First-principles data

## tetragonal MnK2Cl4Br2(1 0 1) surface in I4/mmm, 17.0 Å thick film
HISS results
E_vac − E_VBM: 7.68 eV

## ZnPbF6 in R-3, (10-10) surface, 7.6 Å film
DFT (r2SCAN) results
E_vac − E_VBM: 8.76 eV

## monoclinic Cd3MgS2Te2(0 1 0) surface in Cm, 8.7 Å thick film
DFT (r2SCAN) results
E_vac − E_VBM: 5.95 eV

## monoclinic Ga4In2Te3S3 in Cm, ultrathin sheet, layer count 2
r2SCAN+D3(BJ) results
remark: doubtful
E_vac − E_VBM: 5.82 eV

## Rb2Te5 in C2/m, (001) surface, 5.1 Å film
DFT (LDA) results
E_vac − E_VBM: 3.56 eV

## monoclinic V2Y2O7(1 1 0) surface in C2/m, 16.0 Å thick film
HISS results
remark: doubtful
E_vac − E_VBM: 4.23 eV

## orthorhombic ordered CdS0.5Te0.5(0 1 0) surface in Pmc2_1, 22.5 Å thick film
hybrid DFT (HSE06) results
E_vac − E_VBM: 5.70 eV

## ordered GaSe0.5S0.5, Bi incorporated on the Se sublattice in a sheet, sublattice concentration 1/8
hybrid DFT (HSE06) results
remark: doubtful
E_vac − E_VBM: 5.99 eV

## trigonal Lu2O2Se(11-20) surface in P-3m1, 7.4 Å thick film
HSE12 results
E_vac − E_VBM: 5.16 eV

## InGa3PAs3 in R3m, (11-20) surface, 10.1 Å film
HSEsol+SOC results
E_vac − E_VBM: 5.38 eV

## CaLaAgTe3 in P21/m, (110) surface, 7.7 Å film
hybrid DFT (HSE06) results
E_vac − E_VBM: 4.82 eV

## orthorhombic InAgS2(1 0 0) surface in Pna2_1, 14.0 Å thick film
DFT (r2SCAN) results
E_vac − E_VBM: 5.93 eV